According to the Wannier-Mott model (on r2SCAN's masses and permittivity), Li₂ZnSnS₄ (Pc, No. 7) has an exciton radius in the hydrogenic Wannier-Mott model of 9.4 Å and an exciton binding energy in the hydrogenic Wannier model of 0.164 eV.